Calculated properties

According to r²SCAN+rVV10, CsRbSnSe3 (No. 12) has a Bader volume averaged over Cs sites of 41.0 Å3, a Bader volume averaged over Rb sites of 29.8 Å3, a Bader volume averaged over Sn sites of 21.5 Å3 and a Bader volume averaged over Se sites of 44.1 Å3.
At the DFT-r2SCAN level, Mg4In4Sn (I4/mmm) shows a Bader volume averaged over Mg sites of 9.1 Å3, a Bader volume averaged over In sites of 34.0 Å3 and a Bader volume averaged over Sn sites of 39.6 Å3.